Calculated properties

crystal & symmetry & case & functional & result \\
\hline
WTiSSe3 & P3m1 & -4.5% biaxial strain in the (0001) plane, other dimensions held & PBEsol & near-Fermi-level density of states (DOS, window half-width ≈ 0.2 eV) 0.307 states/eV per atom \\
InFeO3 & Pm-3m & - & PBE+U & near-Fermi-level density of states (DOS, window half-width ≈ 0.2 eV) 0.245 states/eV per atom; spin polarization near E$_{F}$ 31.74 %; maximum spin magnetic moment on a single atom 4.017 μ_B \\
TlCu$_{2}$Se$_{2}$ & I4/mmm, no. 139 & -2.4% equibiaxial strain in (100) & PW91 & near-Fermi-level density of states (DOS, window half-width ≈ 0.2 eV) 0.470 states/eV per atom \\
MoZrS$_{5}$ & I4mm, no. 107 & - & r2SCAN & near-Fermi-level density of states (DOS, window half-width ≈ 0.2 eV) 0.478 states/eV per atom \\